When orthorhombic Bi2CaO5 (Pbca) is calculated with r²SCAN, the density is 7.27 g/cm³, the energy above competing phases is 8 meV/atom and the cohesive energy is 4.28 eV/atom.
We ran r²SCAN on KGaGe (P63/mmc) and found that its energy of the cheapest swap of two unlike atoms is 0.47 eV.
When Sr8Hf7GeN16 (C2/m) (no spin) is calculated with r2SCANh, the volume is 14.1 Å³ per atom.
When tetragonal Ag2GeMgO4 (I-4) is calculated with HSE06 with spin-orbit coupling, the excess of the least direct gap over the band gap by HSE06 with spin-orbit coupling is 0.20 eV and the narrowing of HSE06's band gap by spin-orbit coupling is 0.04 eV.
When orthorhombic Fe3Ni3Pt2 (Fmmm) is calculated with r²SCAN, the bulk modulus is 211 GPa.
When orthorhombic AgK2NbS4 (Fddd) is calculated with r²SCAN, the magnetic moment is 0.00 μB per atom.
We ran r²SCAN on a (20-1)-oriented monoclinic Ga2O6Ti7 surface (C2/m) and found that its adsorption energy of whole CH4 in r2SCAN is -0.14 eV.
When rhombohedral Sn5Te6 (R-3m) is calculated with r2SCAN+rVV10, the volume is 31.8 Å³ per atom.
When hexagonal AlNiY (P-62m) is calculated with r²SCAN, the magnetic moment is 0.00 μB per atom.
We ran the study of doping limits (r2SCAN+rVV10, against HSE06's band edges) on cubic AlAs8In7 (F-43m) and found that its n-type doping limit below the conduction-band bottom is -0.97 eV, its p-type doping limit above the valence-band top is -0.44 eV and its lower doping limit is -0.97 eV.
We ran r²SCAN on orthorhombic Al3Ca2Pt4 (Cmce) and found that its shear modulus is 44 GPa and its Young's modulus is 118 GPa.
We ran GGA-PBEsol on Ti7TaN8 (Fm-3m) and found that its magnetic moment is 0.00 μB per atom.
We ran HSE06+D3 on Bi2S3 (Pnma) and found that its magnetic moment is 0.00 μB per atom.
When monoclinic Bi3InS6 (P21/m) is calculated with r2SCAN+rVV10, the formation energy is -0.49 eV per atom.
When a (110)-oriented orthorhombic Ga2GeN4Zn surface (Pmn21) is calculated with DD-RSH-CAM, as a correction to r2SCAN+rVV10, the ionisation energy by DD-RSH-CAM at the most stable face is 6.78 eV and the electron affinity by DD-RSH-CAM is 3.03 eV.
We ran HSE on cubic InNbO3 (Fd-3m) and found that its volume is 14.7 Å³ per atom.